rev-vdW-DF2 predicts that AlI3 adsorbed on Al-terminated θ-CuAl2(001) precovered with 15.7 Al per nm² (1.46 nm² cell) (remark: an adsorbed state may be short-lived) has a minimum Al(ads)-Al(surf) bond distance of 2.58 Å, a smallest bond length between I of the adsorbate and Al of the surface of 2.82 Å and a maximum Al–I bond distance in the adsorbate of 2.72 Å. rev-vdW-DF2 gives AlBrI adsorbed on Al₃Sc(111) exposing both Al and Sc atoms a minimum Al(ads)-Al(surf) bond distance of 2.65 Å, a smallest bond length between Al of the adsorbate and Sc of the surface of 2.99 Å, a smallest bond length between I of the adsorbate and Sc of the surface of 3.02 Å, an Al–Br bond length in the adsorbate of 2.29 Å and an Al–I bond length in the adsorbate of 2.67 Å.